Compound	Symmetry	Functional	Result
La3Co2Ni7	R-3m	DFT-r2SCAN	La 5d partial density of states at the Fermi level per eV per La atom 0.42; La 4f partial density of states at the Fermi level per eV per La atom 0.071; Co 3d partial density of states at the Fermi level per eV per Co atom 1.67; Ni 3d partial density of states at the Fermi level per eV per Ni atom 0.59
Sr$_{2}$PtP	P2$_{1}$/m, No. 11	r2SCAN+rVV10	Sr 4d partial density of states at the Fermi level per eV per Sr atom 0.50; Pt 5d partial density of states at the Fermi level per eV per Pt atom 0.19; P 3p partial density of states at the Fermi level per eV per P atom 0.33
CuGeAs$_{2}$	I$\bar{4}$2d, No. 122	DFT-r2SCAN	Cu 3d partial density of states at the Fermi level per eV per Cu atom 0.39; Ge 4s partial density of states at the Fermi level per eV per Ge atom 0.023; Ge 4p partial density of states at the Fermi level per eV per Ge atom 0.15; As 4s partial density of states at the Fermi level per eV per As atom 0.025; As 4p partial density of states at the Fermi level per eV per As atom 0.68
Nb6CP2	P21/c	DFT-r2SCAN	Nb 4d partial density of states at the Fermi level per eV per Nb atom 0.69; C 2p partial density of states at the Fermi level per eV per C atom 0.10; P 3p partial density of states at the Fermi level per eV per P atom 0.064
MnZn$_{5}$	Cm, No. 8	DFT-r2SCAN	Mn 3d partial density of states at the Fermi level per eV per Mn atom 0.88; Zn 3d partial density of states at the Fermi level per eV per Zn atom 0.008
Ba2Au5Ga2	P4/mmm	DFT-r2SCAN	Ba 5d partial density of states at the Fermi level per eV per Ba atom 0.42; Au 5d partial density of states at the Fermi level per eV per Au atom 0.057; Ga 4s partial density of states at the Fermi level per eV per Ga atom 0.087; Ga 4p partial density of states at the Fermi level per eV per Ga atom 0.46
alpha-diniobium carbide	Pnma, No. 62	DFT-r2SCAN	Nb 4d partial density of states at the Fermi level per eV per Nb atom 0.27; C 2p partial density of states at the Fermi level per eV per C atom 0.028
Sc2NiAl	Pmm2	DFT-r2SCAN	Sc 3d partial density of states at the Fermi level per eV per Sc atom 0.43; Ni 3d partial density of states at the Fermi level per eV per Ni atom 0.37; Al 3p partial density of states at the Fermi level per eV per Al atom 0.23
V$_{7}$S$_{8}$	C2, No. 5	DFT-r2SCAN	V 3d partial density of states at the Fermi level per eV per V atom 1.37; S 3p partial density of states at the Fermi level per eV per S atom 0.23
Ba$_{2}$IrSi	P$\bar{3}$m1, No. 164	DFT-r2SCAN	Ba 5d partial density of states at the Fermi level per eV per Ba atom 0.40; Ir 5d partial density of states at the Fermi level per eV per Ir atom 0.31; Si 3p partial density of states at the Fermi level per eV per Si atom 0.24
Mg3Pd4Si	I4/mmm	DFT-r2SCAN	Pd 4d partial density of states at the Fermi level per eV per Pd atom 0.25; Si 3p partial density of states at the Fermi level per eV per Si atom 0.62
Ag4Te3Se2	C2/m	r2SCAN+rVV10	Ag 4d partial density of states at the Fermi level per eV per Ag atom 0.088; Te 5s partial density of states at the Fermi level per eV per Te atom 0.007; Te 5p partial density of states at the Fermi level per eV per Te atom 0.33; Se 4p partial density of states at the Fermi level per eV per Se atom 0.35
Ca$_{2}$Pd$_{4}$Sn$_{3}$As	P$\bar{4}$m2, No. 115	DFT-r2SCAN	Ca 3d partial density of states at the Fermi level per eV per Ca atom 0.33; Pd 4d partial density of states at the Fermi level per eV per Pd atom 0.27; Sn 5s partial density of states at the Fermi level per eV per Sn atom 0.071; Sn 5p partial density of states at the Fermi level per eV per Sn atom 0.58; As 4s partial density of states at the Fermi level per eV per As atom 0.093; As 4p partial density of states at the Fermi level per eV per As atom 0.39
Nb$_{2}$GaC (niobium gallium carbide)	R3m, No. 160	DFT-r2SCAN	Nb 4d partial density of states at the Fermi level per eV per Nb atom 0.72; Ga 4s partial density of states at the Fermi level per eV per Ga atom 0.006; Ga 4p partial density of states at the Fermi level per eV per Ga atom 0.11; C 2p partial density of states at the Fermi level per eV per C atom 0.060
Sc$_{5}$TiNi$_{6}$	Immm, No. 71	DFT-r2SCAN	Sc 3d partial density of states at the Fermi level per eV per Sc atom 0.63; Ti 3d partial density of states at the Fermi level per eV per Ti atom 0.93; Ni 3d partial density of states at the Fermi level per eV per Ni atom 0.49
Lu3PtAl3Si2	P-62m	DFT-r2SCAN	Lu 5d partial density of states at the Fermi level per eV per Lu atom 0.50; Lu 4f partial density of states at the Fermi level per eV per Lu atom 0.003; Pt 5d partial density of states at the Fermi level per eV per Pt atom 0.27; Al 3p partial density of states at the Fermi level per eV per Al atom 0.23; Si 3p partial density of states at the Fermi level per eV per Si atom 0.15